Calculated properties

O$_4$PbZr (No. 109), temperature: 300 K | r2SCAN | ω at 50% κ$_{ph}$ accumulation 65 cm⁻¹ | ω at 90% κ$_{ph}$ accumulation 169 cm⁻¹
CuGaSe$_4$Si (No. 82), temperature: 300 K | r2SCAN | ω at 50% κ$_{ph}$ accumulation 37 cm⁻¹ | ω at 90% κ$_{ph}$ accumulation 59 cm⁻¹
Se2F (P1), at 300 K | r2SCAN+rVV10 | ω at 50% κ$_{ph}$ accumulation 30 cm⁻¹ | ω at 90% κ$_{ph}$ accumulation 103 cm⁻¹
Cr$_3$KSe$_3$ (No. 176), temperature: 600 K | r2SCAN | ω at 50% κ$_{ph}$ accumulation 54 cm⁻¹ | ω at 90% κ$_{ph}$ accumulation 143 cm⁻¹
Ca2AlTiSi2O9F (P1), at 300 K | r2SCAN | ω at 50% κ$_{ph}$ accumulation 110 cm⁻¹ | ω at 90% κ$_{ph}$ accumulation 332 cm⁻¹
NdSe$_2$ (No. 14), temperature: 600 K | r2SCAN+rVV10 | ω at 50% κ$_{ph}$ accumulation 48 cm⁻¹ | ω at 90% κ$_{ph}$ accumulation 119 cm⁻¹
Ba$_4$Mn$_3$O$_{12}$Ti (No. 166), temperature: 300 K | r2SCAN+U | ω at 50% κ$_{ph}$ accumulation 62 cm⁻¹ | ω at 90% κ$_{ph}$ accumulation 267 cm⁻¹
α-alane (AlH$_3$), temperature: 600 K | r2SCAN | ω at 50% κ$_{ph}$ accumulation 167 cm⁻¹ | ω at 90% κ$_{ph}$ accumulation 287 cm⁻¹
O$_8$P$_2$RbW (No. 14), temperature: 300 K | r2SCAN+U | ω at 50% κ$_{ph}$ accumulation 49 cm⁻¹ | ω at 90% κ$_{ph}$ accumulation 356 cm⁻¹
B13C2 (R-3m), at 300 K | r2SCAN | ω at 50% κ$_{ph}$ accumulation 173 cm⁻¹ | ω at 90% κ$_{ph}$ accumulation 334 cm⁻¹
TiSnO4 (I-4m2), at 600 K | r2SCAN | ω at 50% κ$_{ph}$ accumulation 90 cm⁻¹ | ω at 90% κ$_{ph}$ accumulation 280 cm⁻¹
BBr$_2$KO$_3$Zn$_2$ (No. 155), temperature: 300 K | r2SCAN | ω at 50% κ$_{ph}$ accumulation 49 cm⁻¹ | ω at 90% κ$_{ph}$ accumulation 150 cm⁻¹
Ga$_4$In$_2$O$_9$ (No. 165), temperature: 600 K | r2SCAN | ω at 50% κ$_{ph}$ accumulation 71 cm⁻¹ | ω at 90% κ$_{ph}$ accumulation 188 cm⁻¹
Cu$_2$SSe$_2$Sn (No. 36), temperature: 300 K | r2SCAN | ω at 50% κ$_{ph}$ accumulation 28 cm⁻¹ | ω at 90% κ$_{ph}$ accumulation 61 cm⁻¹
CdKSb (No. 129), temperature: 300 K | r2SCAN+rVV10 | ω at 50% κ$_{ph}$ accumulation 32 cm⁻¹ | ω at 90% κ$_{ph}$ accumulation 110 cm⁻¹
In$_4$MnS$_8$Zn (No. 8), temperature: 300 K | r2SCAN+rVV10 | ω at 50% κ$_{ph}$ accumulation 44 cm⁻¹ | ω at 90% κ$_{ph}$ accumulation 90 cm⁻¹